Experimentally, Gd2W3O12 (C2/c) has a density of 7470 kg/m³. We ran r2SCAN meta-GGA on Gd$_2$W$_3$O$_{12}$ [Pbcn] and found that its shear modulus is 15.1 GPa, its elastic modulus (E) is 39.5 GPa, its Poisson's ratio ν is 0.30, its mass density is 4.73 g/cm3, its bulk modulus under hydrostatic loading is 30.2 GPa and its universal elastic anisotropy index is 1.2.
When Ca$_4$NiGa$_3$ [Pmm2] is calculated with r2SCAN meta-GGA, the shear modulus is 20.7 GPa, the elastic modulus (E) is 52.8 GPa, the Poisson's ratio ν is 0.28, the mass density is 3.53 g/cm3, the bulk modulus under hydrostatic loading is 38.1 GPa and the universal elastic anisotropy index is 1.5.